Calculated properties

Task: estimate the rev-vdW-DF2 result for RuOF4 adsorbed on Ru(0001) precovered with 23.6 B per nm² (1.02 nm² cell) (remark: it may split as it lands; the layer has a lower arrangement that the search missed; the search may have missed a lower arrangement of the layer).
Answer: net Bader charge on the adsorbate -2.61 e, work function change on adsorption 0.44 eV and highest harmonic wavenumber of the adsorbate 671 cm-1